{"formula": "am-InGaZnO₄", "case": "O atom (bonded to 1 In, 1 Ga and 2 Zn; to 1 In and 3 Zn without the defect; 3.86 Å from the defect) at an O vacancy (charge +2; the missing O was bonded to 2 In, 1 Ga and 1 Zn; nearest metals Ga at 2.1 Å, In at 2.4 Å, Zn at 2.6 Å, In at 2.8 Å and Zn at 3.2 Å)", "xc": "HSE06 on r²SCAN geometries", "remark": "such values missed their lab check; a learned potential made the glass; includes a lasting rearrangement of the glass", "quadrupole coupling C_Q of ¹⁷O [MHz]": 1.60}